| Compound | System | Functional | Remark | Trap energy ET − EV for the 0/-1 transition, with respect to the a-ZrO2 valence band [eV] |
|---|---|---|---|---|
| interstitial oxygen near the interface between amorphous ZrO2 and the underlying amorphous Al2O3 | a-Al2O3, 0.2 Å from interface 2, neighbours 1 Al + 1 O + 2 Zr at q = 0, 2 Al + 1 Zr at q = -2 | TASK | one site in one model; a metastable level in HSE06; the same calculation in HSE06 missed its lab check | 1.50 |